Simulation summary

| Compound | System | Theory | Remark | Maximum stable charge state, q<sub>max</sub> [e] | Lowest stable charge state [e] |
|---|---|---|---|---|---|
| 4H-carborundum | Co substituting for C, lattice site of multiplicity 2 and Wyckoff letter a, bonded to 4 Si, bond lengths averaging 1.89 Å | r²SCAN with HSE06 band edges | this method missed its lab check | 2 | -1 |